Computed values

We ran PBEsol on Zn₂In₂MgSr in P3̄m1 and found that its ρλ along the c-axis is 18.97 10⁻¹⁶ Ω m². We ran TASK on Ni₃Rh₅Ir in P31m (fixed Co₅IrNi₃ cell) and found that its density of states within about 0.2 eV of the Fermi energy is 1.214 states/eV per atom. When MnRb₂GeS₄ in I4̄2m (fixed Rb₂MnSnS₄ cell) is calculated with r2SCAN, the highest zone-center phonon frequency of the computed cell is 379.8 1/cm and the highest spin magnetic moment among all atomic sites is 4.447 Bohr magnetons. When Mg₂SbN in R3̄m is calculated with LDA, the elastic stiffness coefficient c33 is 152.1 GPa, the elastic stiffness coefficient c44 is 15.70 GPa, the polycrystalline Poisson's ratio ν (Hill average) is 0.292, the longitudinal sound velocity vl (polycrystalline) is 5.367 km s⁻¹, the transverse acoustic velocity vT in polycrystalline form is 2.908 km s⁻¹ and the Debye temperature from elastic constants is 381.1 K. When AlMn₂Ge in I4mm is calculated with HSE06, the computed energy band gap is 0.00 eV. We ran HISS on SnTaBa₂O₆ in P4/mmm (uniaxially strained by -0.75% along [110]) and found that its computed energy band gap is 0.00 eV. When Zn₄MgSe₃Te₂ in Cm (+2% biaxial (001) strain at constant perpendicular cell length) is calculated with r2SCAN, the lowest optical phonon frequency at Γ (imaginary shown as negative) is 52.40 1/cm, the average electronic part of the relative permittivity is 6.512 and the direction-averaged n(0) is 2.552. When Y5Ge2O12 in C2/m is calculated with r2SCAN, the density of states within about 0.4 eV of the Fermi energy is 0.643 states/eV per atom. When Ge₂SiN₄ in R3m is calculated with PET-MAD-S 1.6 (machine-learned potential), the lattice thermal conductivity (κxx + κyy + κzz)/3 at 300 K is 40.37 W/(m·K), the κL perpendicular to c at 300 K is 37.58 W/(m·K), the lattice thermal conductivity parallel to c (300 K) is 45.94 W/(m·K) and the orientation-averaged phonon thermal conductivity at 300 K for isotopically pure material is 43.25 W/(m·K). We ran PET-MAD-S 1.6 (machine-learned potential) on TaGaO₄ in Cmmm (uniaxially strained by +2% along [100]) and found that its strain energy is 7.009 meV per atom and its stress along the uniaxial loading direction (positive for tension) is 10.22 GPa. When AlBN2 in P-4m2 (at 7.5 GPa) is calculated with HSE06, the computed energy band gap is 4.43 eV. When Cd₂CaSr in Amm2 is calculated with PET-OMat-S (machine-learned potential), the enthalpy of formation is -0.30 eV atom⁻¹. We ran r2SCAN on NaSnGaF6 in P312 and found that its hole conductivity effective mass (directional harmonic mean) is 1.102 mₑ. When SnPdF₆ in R3̄ ((0001)-plane biaxial strain: -0.75%) is calculated with rSCAN, the density of states within about 0.2 eV of the Fermi energy is 0.917 states/eV per atom. When InAgSTe in Cc is calculated with r²SCAN+SOC, the enthalpy of formation is -0.46 eV atom⁻¹. When Ga₂FeSi in P6₃/mmc (fixed FeAl₂Si cell) is calculated with HSE06, the density of states within about 0.2 eV of the Fermi energy is 0.286 states/eV per atom.